DFT results

Formula  Space group  Case  Functional  Remark  Average electron effective mass [m_0]
Na₂Li₂CaP₂  No. 166  -  vdW-DF-cx  -  0.45
BiSbTe₃  No. 8  -  MGGAC  -  0.17
InGa₃Al₃N₇  No. 160  -  DFT (PBEsol)  -  0.22
Cs₂ScBiTe₄  No. 10  -  DFT (PBEsol)  -  0.63
LaHTeSe  No. 6  -  rVV10  -  1.21
ordered In₀.₅Al₀.₅P₀.₅Sb₀.₅  No. 17  -  DFT-LDA  -  0.08
CaSiAs2  I-42d  -  DFT-LDA  -  0.45
Cs₂ScInTe₄  No. 5  -  mBEEF  -  0.76
Cd2Zn3S2Te3  R3m  -  r2SCAN meta-GGA  -  0.13
LiCuInAlTeS₃  No. 1  -  DFT (PBEsol)  -  0.22
ordered Sc₀.₅In₀.₅N  No. 160  -  DFT (PBEsol)  -  0.19
Mg2FeH6  Fm-3m  at 20 GPa  LDA (VWN)  -  0.88
Cu2MgSiSe2Te2  Fmm2  -  PBEsol+U  -  0.14
SrAg2GeS4  I222  -  DFT-LDA  doubtful: the gap is so narrow that the bands may be inverted  0.46
MgB₂GeN₄  No. 121  -  DFT-LDA  doubtful  0.69
Na₂HgBr₂I₂  No. 1  -  HSE03+SOC  -  0.51